DFT results

| Compound | Space group | Case | Functional | Remark | Result |
|---|---|---|---|---|---|
| hexagonal La2O3 | P-3m1 | Mn on La's site, net spin 2 μB at charge +2 and 3 μB at charge +1 | r²SCAN + one-dimensional multiphonon theory with HSE06 coupling | one charge is never the lowest (negative U); the host also self-traps holes; such values missed their lab check badly, and real capture can be far faster | direct multiphonon hole capture cross-section at 300 K, charge state +1 4.4e-17 cm² |
| dissociation of AlH(N(CH3)2)* into Al(N(CH3)2)* and H* on Al/Sc-terminated Al3Sc(111) | - | - | rev-vdW-DF2 | this method missed its lab check | reaction barrier measured from the adsorbed reactant 0.58 eV |